First-principles data

According to r2SCAN, Ti10C9 [C2/c] has a distance between the nearest titanium and carbon atoms of 2.04 Å.
At the r2SCAN level, Hf3Al2 [P4_2/mnm] shows a dNN(Al–Al) of 2.59 Å and a distance between the nearest hafnium and aluminum atoms of 2.74 Å.
At the r2SCAN+rVV10 level, Hg12SnF7 [P1] shows a distance between the nearest tin and fluorine atoms of 1.93 Å, a distance between the nearest mercury and fluorine atoms of 2.21 Å and a dNN(Hg–Hg) of 2.67 Å.
At the r2SCAN level, ThRuAsN [P4/nmm] shows a distance between the nearest thorium and nitrogen atoms of 2.35 Å and a distance between the nearest ruthenium and arsenic atoms of 2.42 Å.
According to r2SCAN, Y6In3O2 [I4/mmm] has a distance between the nearest yttrium and oxygen atoms of 2.34 Å and a distance between the nearest yttrium and indium atoms of 3.14 Å.
At the r2SCAN+rVV10 level, C6H7BrN2O2 [Fdd2] shows a distance between the nearest hydrogen and nitrogen atoms of 1.03 Å, a distance between the nearest carbon and hydrogen atoms of 1.08 Å, a distance between the nearest oxygen and nitrogen atoms of 1.23 Å, a dNN(C–C) of 1.38 Å and a distance between the nearest hydrogen and bromine atoms of 2.16 Å.
At the r2SCAN level, Pb2PdO6 [Pnnm] shows a distance between the nearest palladium and oxygen atoms of 1.98 Å and a distance between the nearest lead and oxygen atoms of 2.14 Å.
According to r2SCAN+rVV10, TlAuS [Pmma] has a distance between the nearest gold and sulfur atoms of 2.32 Å and a distance between the nearest thallium and sulfur atoms of 3.06 Å.